DFT results

[SevenNet-l3i5 (machine-learned potential)] trigonal silicon carbide (SiC) (P3m1, No. 156): formation energy from the elements = 0.45 eV per atom; vs expt.: SiC (phase not stated): formation enthalpy -65.3 kJ/mol (298 K)
[PBE] monoclinic Ru₂IrNi (P2/m, No. 10), at a pressure of 5 GPa: DOS within ~0.2 eV of EF = 1.262 states/eV per atom, Fermi-surface average of vF = 3.783 10⁵ m/s
[PBEsol] orthorhombic hafnium silicate (HfSiO₄) (Fmmm, No. 69), (100) plane strained biaxially by +2.4% (remark: doubtful): hole eff. mass (directional harmonic avg.) = 1.614 m_e, energy relative to the unstrained structure = 10.10 meV atom⁻¹
[PBEsol] monoclinic lithium bismuthate (LiBiO₃) (C2/m, No. 12) (remark: doubtful): static dielectric constant ε0 = 11.7